Calculated properties

According to DFT (LDA), NaTl-type LiCd (Fd3̄m, #227) has a density of states within about 0.2 eV of the Fermi level of 0.312 states/eV per atom and a mean Fermi velocity of 10.64 10⁵ m/s.

According to DFT-PBEsol, Fe₃Pt₂Ni₃ (Pmmm, #47) (ε_biax = -0.5% in the (010) plane) has a density of states within about 0.2 eV of the Fermi level of 0.716 states/eV per atom, a spin polarisation near the Fermi level of -40.49 %, a largest spin moment on one atom of 2.837 μB, an energy relative to the unstrained cell of 0.602 meV/atom and a mean in-plane stress, positive in tension of -1.582 GPa.

According to PBE+U, Eu5Cd2Zn3 (P4/mmm) has a largest spin moment on one atom of 6.760 μB.

According to DFT-PBEsol, AgAl (Cmmm) (at 2.5 GPa) has a density of states within about 0.2 eV of the Fermi level of 0.265 states/eV per atom and a mean Fermi velocity of 10.46 10⁵ m/s.